Calculated properties

| Formula | System | Functional | Remark | Absolute IR intensity A per cell (E-field perpendicular to the surface) [km/mol] |
|---|---|---|---|---|
| Ir(111), with a quarter layer of O in fcc hollows (2×2) | band of the C-H stretch of CH2 bonded to two C (the 3rd highest in wavenumber of 3 such; one mode per cell) at the reacting site after the step Ru(EtCp)2 → C14H17Ru* + H* (Ru(EtCp)2 dissociates at a C-H bond of an ethyl's CH3), cell area 1.0 nm² | r2SCAN+rVV10 | not checked against measurements; the product may have lower forms | 15 |
| (0001)-oriented β-Si3N4 with 6.0 NH2 and 6.0 NH surface species per nm² | band of the rock of NH2 bonded to Si (2 modes per cell) at the reacting site after the step N-H* + Si(nPr)Cl3 → N-Si(nPr)Cl2* + HCl, cell area 1.5 nm² | r2SCAN+rVV10 | not checked against measurements; the product may have lower forms | 11 |
| dimerized Si(100) slab (2×1 reconstruction, one terminal H per dimer atom) | band of the Si-H stretch of SiH bonded to three Si (the lower in wavenumber of 2 such; 3 modes per cell) at the reacting site after the step Si-H* + Hf(MeCp)2Me(OMe) → Si-Hf(MeCp)2(OMe)* + CH4, cell area 1.2 nm² | r2SCAN+rVV10 | not checked against measurements; the product may have lower forms | 38 |
| hydroxyl-covered (0001) face of alpha-Al2O3 with 15.3 bridged OH groups/nm² | band of the O-H stretch of weakly hydrogen-bonded OH bonded to two Al (the lower in wavenumber of 2 such; one mode per cell) at the reacting site after the step O-SiMe3* + Al2Me6 → O-Al2Me5* + SiMe4 (earlier: SiMe3(NMe2) binds at O-H and loses NMe2 as HNMe2), cell area 1.4 nm² | rev-vdW-DF2 | not checked against measurements; the product may have lower forms | 89 |
| Ru(0001), with a quarter layer of O in hcp hollows (2×2) | band of the skeletal bend at C bonded to three C, Pt and Ru (mixed with the rock of CH2 bonded to C and Ru; skeletal bend at CH bonded to two C and Pt; the 4th highest in wavenumber of 4 such; one mode per cell) at the reacting site after the step Pt(MeCp)Me3 → C9H15Pt* + H* (Pt(MeCp)Me3 dissociates at a C-H bond of the ring's methyl), 1.0 nm² cell | PBEsol | not checked against measurements; the product may have lower forms | 0.0 |
| hydroxylated α-cristobalite SiO2(101) (single silanols, 4.9 OH/nm²) | band of the Si-O stretch of OH bonded to Si (mixed with the bend of OH bonded to Si; motion of the slab's own bonds; 6 modes per cell) at the reacting site after the step Hf-O-H* + TiCl4 → Hf-O-TiCl3* + HCl (earlier: HfCl4 binds at O-H and loses Cl as HCl, then H2O replaces the grafted group's Cl with OH, releasing HCl (three times)), cell area 1.6 nm² | rev-vdW-DF2 | not checked against measurements; the product may have lower forms | 180 |
| Cu(100) with no preadsorbed species | band of the symmetric Si-C stretch of CH3 bonded to Si (one mode per cell) at the reacting site after the step SiMe3(NMe2) → SiMe3* + NMe2*, cell area 1.0 nm² | rev-vdW-DF2 | not checked against measurements; the product may have lower forms | 5.7 |
| Mo(110) with no preadsorbed species | band of the bend of CH bonded to two C and two Mo (mixed with the C-C stretch of CH bonded to two C and two Mo; C-C stretch of CH bonded to two C and Mo; the 5th highest in wavenumber of 7 such; one mode per cell) at the reacting site before the step C5H5* → C5H4* + H* (earlier: Cp is adsorbed alone), cell area 1.1 nm² | r2SCAN+rVV10 | not checked against measurements | 3.8 |
| Ge(100)-(2×1) surface made up of H–Ge–Ge–OH dimers with all OH groups on one side of the row | band of the O-H stretch of OH bonded to Ge (one mode per cell) at the reacting site after the step O-H* + Hf(NEtMe)4 → O-Hf(NEtMe)3* + HNEtMe, cell area 1.3 nm² | PBEsol | not checked against measurements; the product may have lower forms | 4.2 |
| InGaZnO4 (amorphous, surface OH: 6.9 nm⁻²) | band of the rock of CH3 bonded to Al (2 modes per cell) at the reacting site after the step O-H* + O-AlMe2* → (O)2AlMe* + CH4 (earlier: AlMe3 monomer binds at O-H and loses Me as CH4), cell area 1.2 nm² | rev-vdW-DF2 | not checked against measurements; one small patch, and a learned potential made the glass; the product may have lower forms | 27 |
| aminated monoclinic HfO2(001) with 3.8 bridging NH2 and 3.8 bridging OH per nm² | band of the antisymmetric Hf-O stretch of OH bonded to two Hf (mixed with the antisymmetric Hf-N stretch of NH bonded to three Hf; one mode per cell) at the reacting site after the step N-H* + HfCl4 → N-HfCl3* + HCl, cell area 1.1 nm² | r2SCAN+rVV10 | not checked against measurements; the product may have lower forms; less sure, as it couples to atoms that were held | 3.4 |
| Si0.5Ge0.5(100) decorated with OH on each dimer's Si atom and H on its Ge atom, zigzag along the row | band of the torsion of OH bonded to Si (2 modes per cell) at the reacting site after the step O-H* + MoO2Cl2 → O-MoO2Cl* + HCl, cell area 1.2 nm² | PBEsol | not checked against measurements; one random arrangement of the alloy; the product may have lower forms | 3.0 |